DFT results

Crystal & Symmetry & Method & Remark & Result \\
\hline
Pd2AgAu & Imma & r2SCAN & - & mean Bader charge (Pd) -0.02 e; mean Bader charge (Ag) 0.23 e; mean Bader charge (Au) -0.20 e \\
Bi2Se2S & R-3m & r2SCAN+rVV10 & - & mean Bader charge (Bi) 1.17 e; mean Bader charge (Se) -0.66 e; mean Bader charge (S) -1.02 e \\
Ca5AgGa4 & P4/mmm & r2SCAN & - & nearest neighbours (Ca–Ga) 3.14 Å; nearest neighbours (Ca–Ag) 3.20 Å \\
K2TiF6 & Fm-3m & r2SCAN & - & electron density of states mass 38 m_e; effective density of conduction states at 300 K 6e+21 per cm³; distance to the next conduction band 0.00 eV; hole mass 7.0 m_e; hole density of states mass 21 m_e; effective density of valence states at 300 K 2.4e+21 per cm³ \\
La4InSn3 & Pmm2 & r2SCAN & - & plasma frequency 2.11 eV; rms Fermi velocity 2.96 ×10⁵ m/s; resistivity times mean free path 36.3 ×10⁻¹⁶ Ω m²; lowest plasma frequency 0.98 eV; highest plasma frequency 3.22 eV; resistivity times mean free path along best axis 16.4 ×10⁻¹⁶ Ω m² \\
Cr2C & P-3m1 & r2SCAN & - & volume 10.1 Å³ per atom \\
Sr2CuO2Cl & R-3m & r2SCAN & - & distance to the next valence band 0.05 eV \\
Nb3AsS3 & P63/m & r2SCAN & - & resistivity times mean free path along worst axis 97.9 ×10⁻¹⁶ Ω m² \\
BaCaMgTe3 & Cmcm & HSE06 & - & calculated band gap 2.18 eV \\
Ca2Co3Rh2B4 & Fmmm & r2SCAN & - & field gradient Vzz (Ca) -3.30 ×10²¹ V/m²; field gradient's asymmetry (Ca) 0.88; quadrupole coupling size (Ca) 3.26 MHz; highest NQR line (Ca) 0.640 MHz; field gradient Vzz (Rh) 6.32 ×10²¹ V/m²; field gradient's asymmetry (Rh) 0.14 \\
Li2AgPS4 & Pmn2_1 & r2SCAN & - & distance to the next valence band 0.00 eV \\
SrLa2Sn2 & P4/mbm & r2SCAN & - & reflectance (450 nm) 44 %; reflectance (550 nm) 47 %; reflectance (633 nm) 49 %; reflectance (650 nm) 51 % \\
YSc3Mg2 & P4/mmm & r2SCAN & metallic, and in good metals electrons carry most of the heat & bulk over shear modulus 1.77; longitudinal sound speed 5.36 km/s; transverse sound speed 3.04 km/s; mean sound speed 3.38 km/s; Debye temperature 343 K; minimum lattice thermal conductivity 0.74 W/(m K) \\
Cr2GeVTe6 & R3 & r2SCAN+rVV10 & - & sizes of spin moments (with spin-orbit coupling, Cr) 3.18 μB; sizes of spin moments (with spin-orbit coupling, V) 2.05 μB; sizes of spin moments (with spin-orbit coupling, Te) 0.18 μB; net spin moment (with spin-orbit coupling) 7.57 μB per formula unit \\
PdTeBrCl & P-1 & r2SCAN+rVV10 & - & electron mass within layers 0.56 m_e; electron density of states mass 1.1 m_e; effective density of conduction states at 300 K 3e+19 per cm³; distance to the next conduction band 0.00 eV; hole mass 1.4 m_e; hole mass within layers 1.4 m_e \\
RaPb3Se4 & Cmmm & r2SCAN+rVV10 & - & electrons per atom (filled shells, Pb 6s) 2.0; band centre from the valence band top (filled shells, Pb 6s) -7.19 eV; electrons per atom (filled shells, Pb 6p) 1.6; electrons per atom (filled shells, Se 4p) 4.8; band centre from the valence band top (filled shells, Se 4p) -1.78 eV \\